First-principles data

Task: estimate the PBEsol result for a (010) slab of CdCu₂O₄Sn (C2/m, monoclinic) (4.9 Å slab).
Answer: γ_surf 0.94 J/m2

As measured, O2Si (amorphous) has a mean surface energy of 0.26 J/m² (296 K, total surface energy (enthalpy), heat of solution).
Task: estimate the PBEsol+D3(BJ) result for a (100) slab of stishovite (O₂Si) (10.5 Å slab) (remark: doubtful: it includes the strain energy of another functional's geometry).
Answer: γ_surf 1.75 J/m2

Task: estimate the PBE result for a (001) slab of Ba₂CuO₃ (Immm, orthorhombic) (6.5 Å slab).
Answer: γ_surf 0.47 J/m2

Task: estimate the LDA result for a (101̄0) slab of Pb₂SeSnTe₂ (P3̄m1, trigonal) (11.8 Å slab).
Answer: γ_surf 0.50 J/m2

Task: estimate the PBEsol result for the (11-20) surface of Ga2AlPAs2 (P3m1) (4.0 Å film).
Answer: γ_surf 0.64 J/m2

Task: estimate the revPBE result for a (101) slab of L10 FeNi (6.2 Å slab) (remark: doubtful: it includes the strain energy of another functional's geometry).
Answer: γ_surf 1.96 J/m2

Task: estimate the PBEsol result for a (100) slab of ordered Sn₀.₅Ge₀.₅O₂ (Cmmm, orthorhombic) (16.3 Å slab) (remark: doubtful: it includes the strain energy of another functional's geometry).
Answer: γ_surf 1.17 J/m2

Q: What does PBE give for a (101̄0) slab of hexagonal Li₃P (P6₃/mmc, hexagonal) (14.6 Å slab) (remark: doubtful: it includes the strain energy of another functional's geometry)?
A: The γ_surf is 1.43 J/m2.

Experiment gives AsIn (F-43m) a surface energy of 0.43 J/m² (single crystal, (110) face, indentation).
Q: What does PBE+D3(BJ) give for a (001) slab of NaCl-type AsIn (14.4 Å slab) (remark: doubtful: it includes the strain energy of another functional's geometry)?
A: The γ_surf is 0.60 J/m2.

Q: What does rVV10 give for the (110) surface of Co2FeAl (P4/mmm) (8.1 Å film) (remark: doubtful: it includes the strain energy of another functional's geometry)?
A: The γ_surf is 2.33 J/m2.

Q: What does PBE give for a (112̄0) slab of CuPt-ordered InAs₀.₅Sb₀.₅ (R3m, rhombohedral) (8.9 Å slab)?
A: The γ_surf is 0.38 J/m2.

Task: estimate the PET-MAD-S 1.6 (machine-learned potential) result for a (001) slab of Pd₄Se (P4̄2₁c, tetragonal) (11.3 Å slab).
Answer: γ_surf 1.31 J/m2

Q: What does PBE give for a (112̄0) slab of CoGe₆NiRu (P3m1, trigonal) (6.1 Å slab)?
A: The γ_surf is 0.93 J/m2.

Task: estimate the EAM (force field) result for the (001) surface of Fe2CoNi (Cmcm) (6.1 Å film).
Answer: γ_surf 1.67 J/m2

Q: What does PBE give for the (10-11) surface of akimotoite (MgSiO3) (R-3) (3.9 Å film) (remark: doubtful: it includes the strain energy of another functional's geometry)?
A: The γ_surf is 1.41 J/m2.

Task: estimate the rigid-ion Morse (force field) result for a (100) slab of ordered Zr₀.₅Ti₀.₅O₂ (I4̄m2, tetragonal) (7.7 Å slab).
Answer: γ_surf 1.76 J/m2

Q: What does PBE give for the (100) surface of BaZnPF (P4/nmm) (4.2 Å film)?
A: The γ_surf is 0.56 J/m2.

Q: What does r2SCAN give for a (112̄0) slab of C₂SiTa (R3m, rhombohedral) (6.4 Å slab) (remark: doubtful: it includes the strain energy of another functional's geometry)?
A: The γ_surf is 1.96 J/m2.

Task: estimate the revPBE result for a (100) slab of As₄LaSr₂Ta (C2/m, monoclinic) (7.1 Å slab) (remark: doubtful: it includes the strain energy of another functional's geometry).
Answer: γ_surf 1.00 J/m2

Task: estimate the r2SCAN result for the (001) surface of BaH2 (Pnma) (3.9 Å film) (remark: doubtful: it includes the strain energy of another functional's geometry).
Answer: γ_surf 0.50 J/m2

Task: estimate the r2SCAN+D3(BJ) result for the (001) surface of Ruddlesden-Popper Ba2SnO4 (I4/mmm) (19.9 Å film) (remark: doubtful: it includes the strain energy of another functional's geometry).
Answer: γ_surf 0.69 J/m2

Task: estimate the PBEsol result for a (001) slab of BFe (Cmcm, orthorhombic) (4.4 Å slab).
Answer: γ_surf 3.50 J/m2

Q: What does PBE give for a (112̄0) slab of HfN₂V (P6̄m2, hexagonal) (8.8 Å slab) (remark: doubtful: it includes the strain energy of another functional's geometry)?
A: The γ_surf is 2.05 J/m2.

Q: What does PET-OMat-S (machine-learned potential) give for a (110) slab of GePb (F4̄3m, cubic) (13.7 Å slab)?
A: The γ_surf is 0.47 J/m2.